DFT results

When SnGa4Cu3La2 (space group P-4m2, No. 115) is calculated with r2SCAN, the real part of the dielectric constant at a wavelength of 633 nm is -0.04 and the ε″(633 nm) is 22.
We ran r2SCAN on In3Hg4Li4 (space group P2/m, No. 10) and found that its real part of the dielectric constant at a wavelength of 633 nm is -19 and its ε″(633 nm) is 15.
We ran r²SCAN+U on PtFe3Li2O8 (space group R-3m, No. 166) and found that its real part of the dielectric constant at a wavelength of 633 nm is 5.9 and its ε″(633 nm) is 0.91.
When RuYAsO (space group P4/nmm, No. 129) is calculated with r2SCAN, the real part of the dielectric constant at a wavelength of 633 nm is 17 and the ε″(633 nm) is 13.
When GaIn3 (space group Fm-3m, No. 225) is calculated with r2SCAN, the real part of the dielectric constant at a wavelength of 633 nm is -48 and the ε″(633 nm) is 13.
When PaTcPO (space group P4/nmm) is calculated with r2SCAN, the real part of the dielectric constant at a wavelength of 633 nm is -1.5 and the ε″(633 nm) is 18.
When Ir2RuLa6Br3 (space group C2/m, No. 12) is calculated with r²SCAN+rVV10, the real part of the dielectric constant at a wavelength of 633 nm is 6.2 and the ε″(633 nm) is 9.9.
We ran r2SCAN on AlGa3Ca2 (space group Fmmm, No. 69) and found that its real part of the dielectric constant at a wavelength of 633 nm is 0.87 and its ε″(633 nm) is 25.
We ran r2SCAN on SnZn4Pt15 (space group P4/mmm, No. 123) and found that its real part of the dielectric constant at a wavelength of 633 nm is -5.2 and its ε″(633 nm) is 32.
We ran r2SCAN on PdAsSe (space group P2_13, No. 198) and found that its real part of the dielectric constant at a wavelength of 633 nm is 2.4 and its ε″(633 nm) is 14.
When PdPt2Cu (space group Imma) is calculated with r2SCAN, the real part of the dielectric constant at a wavelength of 633 nm is -18 and the ε″(633 nm) is 18.
When NbZr3C2N2 (space group R-3m, No. 166) is calculated with r2SCAN, the real part of the dielectric constant at a wavelength of 633 nm is -5.6 and the ε″(633 nm) is 3.1.
When GaAu3Si (space group Cmcm, No. 63) is calculated with r2SCAN, the real part of the dielectric constant at a wavelength of 633 nm is -0.97 and the ε″(633 nm) is 13.
When CaLaAu4 (space group I-4m2) is calculated with r2SCAN, the real part of the dielectric constant at a wavelength of 633 nm is -4.0 and the ε″(633 nm) is 9.9.
We ran r2SCAN on CuRuYSi2 (space group I-4m2, No. 119) and found that its real part of the dielectric constant at a wavelength of 633 nm is -1.8 and its ε″(633 nm) is 15.
When Sn2Li7 (space group Cmmm, No. 65) is calculated with r2SCAN, the real part of the dielectric constant at a wavelength of 633 nm is 6.3 and the ε″(633 nm) is 21.